DFT results

Compound, Symmetry, Case, Functional, "Nearest-neighbour distance d_NN of Zn (neighbour: S), charge 0 [Å]", "Zn displacement from the ideal lattice site, charge state 0 [Å]", "Nearest-neighbour distance d_NN of Zn (neighbour: S), charge -1 [Å]", "Zn displacement from the ideal lattice site, charge state -1 [Å]", "Nearest-neighbour distance d_NN of Zn (neighbour: S), charge -2 [Å]", "Zn displacement from the ideal lattice site, charge state -2 [Å]"
tungstenite (WS2), P6_3/mmc, Zn_{W} defect, DD-RSH-CAM, 2.47, 0.12, 2.47, 0.07, 2.45, 0.03
2H-MoS2, P6_3/mmc, Zn_{Mo} defect, DD-RSH-CAM, 2.46, 0.06, 2.47, 0.07, 2.46, 0.06